With r2SCAN+U, we obtain for Ce3CI5 [P-1] a closest C–C contact distance of 1.41 Å, a shortest Ce–C distance of 2.34 Å and a shortest Ce–I distance of 3.11 Å.
With r2SCAN+rVV10, we obtain for PuO<sub>2</sub>(OH)<sub>2</sub> [C2/m, no. 12] a shortest O–H distance of 0.97 Å and a shortest Pu–O distance of 1.76 Å.
With r2SCAN+rVV10, we obtain for KNaI<sub>2</sub> [R-3m, no. 166] a shortest Na–I distance of 3.24 Å and a shortest K–I distance of 3.46 Å.
With r²SCAN, we obtain for Ti<sub>6</sub>CoGe<sub>2</sub> [P-62m, no. 189] a shortest Ti–Co distance of 2.39 Å and a shortest Ti–Ge distance of 2.70 Å.
With r2SCAN+U, we obtain for NaCaCeF6 [P3] a shortest Na–F distance of 2.31 Å, a shortest Ca–F distance of 2.36 Å and a shortest Ce–F distance of 2.39 Å.
Calculations on VCo<sub>7</sub> [P-6m2, no. 187] with r²SCAN yield a closest Co–Co contact distance of 2.45 Å and a shortest V–Co distance of 2.49 Å.
Calculations on Ra<sub>2</sub>CaTe<sub>3</sub> [P-3m1, no. 164] with r2SCAN+rVV10 yield a shortest Ca–Te distance of 3.28 Å and a shortest Ra–Te distance of 3.56 Å.
Calculations on RbTl2AsBr6 [R-3] with r2SCAN+rVV10 yield a shortest As–Br distance of 2.65 Å, a shortest Tl–Br distance of 3.31 Å and a shortest Rb–Br distance of 3.32 Å.
With r2SCAN+rVV10, we obtain for Cs<sub>2</sub>Mg<sub>3</sub>SiAs<sub>4</sub> [C222, no. 21] a shortest Si–As distance of 2.44 Å, a shortest Mg–As distance of 2.61 Å and a shortest Cs–As distance of 3.71 Å.
With r2SCAN+rVV10, we obtain for Hg2BrF [Cm] a shortest Hg–F distance of 2.15 Å, a closest Hg–Hg contact distance of 2.56 Å and a shortest Hg–Br distance of 2.59 Å.
Calculations on Ca5Si2Te2 [Cmce] with r2SCAN+rVV10 yield a closest Si–Si contact distance of 2.53 Å, a shortest Ca–Si distance of 3.06 Å and a shortest Ca–Te distance of 3.18 Å.
Calculations on ScFeNiGe<sub>2</sub> [I-4m2, no. 119] with r²SCAN yield a shortest Fe–Ge distance of 2.36 Å, a shortest Ni–Ge distance of 2.36 Å and a shortest Sc–Ge distance of 2.99 Å.